Simulation summary

gaseous CClBrI2, name: bromochlorodiiodomethane / G0W0@ωB97X-D3(BJ)//ωB97X-D3(BJ) (remark: not checked against measurements) / BE of occupied level 11 (levels counted from the highest, degeneracies grouped): 21.9 eV / BE of occupied level 12 (levels counted from the highest, degeneracies grouped): 23.0 eV / BE of occupied level 13 (levels counted from the highest, degeneracies grouped): 25.2 eV / BE of occupied level 14 (levels counted from the highest, degeneracies grouped): 27.7 eV